Simulation summary

Calculations on perovskite BaTiO3 with 1 Nd for Ba and 1 Al for Ti in 8 formula units (one quasi-random cell, stress-free, space group R3m) with DFT-LDA (remark: not checked against measurements; 4f levels left out) yield a computed band gap of 2.0 eV. Calculations on polar orthorhombic ZrO$_2$ (space group Pca2₁) ((101) film at -3% in-plane biaxial strain, single-domain switching, cross-plane oxygen motion through Pbcm) with HSE06 on r2SCAN+rVV10 geometries yield a computed band gap (at the transition state) of 5.6 eV. With HSE06 on r2SCAN+rVV10 geometries, we obtain for Pr-doped antipolar orthorhombic Pbca ZrO$_2$ with 12.5% Pr on the cation sites and 3.12% charge-compensating O vacancies on the O sites (zero stress, one Zr$_{28}$Pr$_4$O$_{62}$ special quasirandom structure (SQS)) (remark: not checked against measurements; 4f levels left out) a computed band gap (counting any defect levels) of 5.2 eV. With r2SCAN+rVV10, we obtain for non-polar orthorhombic (Pbcn) ZrO2 with N on 3.12% of the anion sites and Cl on 3.12% of the anion sites (stress-free, Zr32O60N2Cl2 cell) (remark: not checked against measurements) a computed band gap (counting any defect levels) of 4.3 eV.